DFT results

formula  symmetry  system  method  result
tetragonal SrNi2P2  I4/mmm  (001) slab, outermost layer Sr, subsurface P  r²SCAN  work function 3.08 eV
tetragonal Hf3Ni4Bi4  I-42m  H interstitial defect, defect formation energy minimized over growth conditions  r2SCAN with HSE06 band edges  formation energy with Fermi level at valence band top (charge +1) 0.84 eV; formation energy with Fermi level at valence band top (charge 0) 1.39 eV; formation energy with Fermi level at valence band top (charge -1) 2.37 eV
Ho2Au2Sn  P42/mnm  (100) surface, ending in 2 Au over Ho  r²SCAN  work function 3.88 eV
orthorhombic CuHg2InS4  Pmn2_1  Mg substituting for In, defect formation energy minimized over growth conditions  r2SCAN with HSE06 band edges  formation energy with Fermi level at valence band top (charge +1) 1.44 eV; formation energy with Fermi level at valence band top (charge 0) 0.94 eV; formation energy with Fermi level at valence band top (charge -1) 0.97 eV